Computed values

We ran rev-vdW-DF2 on the reaction Ru(EtCp)* + O* → Ru(cyclo[C(CH2CH3)CCHCHCH])* + OH* on Ru(10-15) (remark: this method puts whole depositions too far uphill) and found that its reaction energy with each species adsorbed separately is 0.53 eV.
We ran rev-vdW-DF2//r2SCAN+rVV10 on the reaction MeSH → CH3S* + H* (by C-H scission; MeSH = methanethiol) on clean molybdenum (110) surface (1.12 nm² cell) (remark: not checked against measurements) and found that its ΔE, separated reactants → adsorbed products, annealed surface is -2.05 eV.